{"compound": "clean TiN(100) surface", "system": "surface Ti atom (bonded to 5 N, and to Cl of the adsorbate; 0.1 Å below the adsorbate-free surface's top heavy atom; one of 2 alike) beside the adsorbed product of the step BCl3 → BCl2* + Cl*, coverage 0.86 per nm²", "method": "PBEsol ΔSCF on r2SCAN+rVV10 geometries", "remark": "its lab check passed, but had no case like this; the product may have lower forms", "Ti 2p3/2 binding energy shift relative to the substrate peak [eV]": 0.05}
{"compound": "bare anatase TiO2(101)", "system": "surface Ti atom (bonded to 5 O, and to Cl of the adsorbate; 0.8 Å below the adsorbate-free surface's top heavy atom; one of 3 alike) beside intact adsorbed HfCl4, coverage 0.86 per nm²", "method": "r2SCAN ΔSCF on r2SCAN+rVV10 geometries", "remark": "its lab check passed, but had no case like this; less sure, as electrons probably drifted into a level that the hole pulls down; less sure for a transition metal in a compound", "Ti 2p3/2 binding energy shift relative to the substrate peak [eV]": -0.02, "Ti 2p3/2 core-level shift from the substrate line (final-state part only) [eV]": -0.01}